Computed values

formula, symmetry, method, result
calcium manganese telluride (CaMnTe2), P-3m1, HSE06 hybrid DFT, calculated bandgap energy 1.87 eV
CaYPuO6, P-31c, r2SCAN meta-GGA, ΔE_f -3.01 eV atom⁻¹
CoNi2Be3 intermetallic, Cmmm, r2SCAN meta-GGA, calculated bandgap energy 0.00 eV
strontium rhodium phosphide (SrRh2P2), P3_221, r2SCAN meta-GGA, principal EFG component V_zz at the Sr site -3.58 ×10²¹ V/m²; Sr-site field-gradient asymmetry parameter 0.93; Sr NQCC (absolute value) 26.4 MHz; highest nuclear quadrupole resonance frequency of strontium 4.08 MHz; principal EFG component V_zz at the P site -2.26 ×10²¹ V/m²; P-site field-gradient asymmetry parameter 0.45
C16H16N4O, P-1, r²SCAN+rVV10, hole effective mass along b 3.2 m₀
Mn2Zn6Al intermetallic, Fmmm, r2SCAN meta-GGA, Mn 3d partial density of states at the Fermi level per eV per Mn atom 0.82; Zn 3d partial density of states at the Fermi level per eV per Zn atom 0.009; Al 3p partial density of states at the Fermi level per eV per Al atom 0.30
Cs2(C6HO4Cl2)2(C6H2O4Cl2)·6H2O, P-1, r²SCAN+rVV10, bulk/shear modulus ratio 2.09; speed of sound (longitudinal) 3.87 km/s; v_t 2.09 km/s; average speed of sound 2.33 km/s; Debye temperature (Θ_D) 306 K; glass limit of κ_lat 0.87 W m⁻¹ K⁻¹
calcium actinium zirconium oxide (CaAc2ZrO6), P2_1/c, r2SCAN meta-GGA, electron effective mass 1.70 m₀
GaSn2 intermetallic, R-3m, r2SCAN meta-GGA, Ga 4s partial density of states at the Fermi level per eV per Ga atom 0.078; Ga 4p partial density of states at the Fermi level per eV per Ga atom 0.34; Sn 5s partial density of states at the Fermi level per eV per Sn atom 0.066; Sn 5p partial density of states at the Fermi level per eV per Sn atom 0.36
rubidium potassium gallium fluoride (Rb2KGa3F12), R-3m, r2SCAN meta-GGA, ΔE_f -3.02 eV atom⁻¹
Sc4Cu2In5 intermetallic, P2/m, r2SCAN meta-GGA, principal EFG component V_zz at the Cu site -3.66 ×10²¹ V/m²; Cu-site field-gradient asymmetry parameter 0.32; Cu NQCC (absolute value) 19.5 MHz; highest nuclear quadrupole resonance frequency of copper 9.91 MHz
MnPd2Ag, P4/mmm, r2SCAN meta-GGA, modulus of rigidity (G) 51.9 GPa; Young's modulus (Y) 139 GPa; Poisson's ratio 0.34; density 10.1 g cm⁻³; bulk modulus (K) 139 GPa; universal anisotropy index A^U 1.9